DFT results

ScPd2B in P6_222 / r²SCAN / magnetization M: 0.00 μB per atom
TeBr2Cl2 in I-42m / r²SCAN+rVV10 / magnetization M: 0.00 μB per atom
Ta2O4TeI in Cm / r²SCAN / magnetization M: 0.00 μB per atom
LiMgCl3 in R-3 / r²SCAN0 / magnetization M: 0.00 μB per atom